Calculated properties

| formula | symmetry | theory | E<sub>f</sub> [eV per atom] |
|---|---|---|---|
| Al6 As1 P5 | P-4m2, tetragonal | PET-OMAD-S (machine-learned potential) | -0.54 |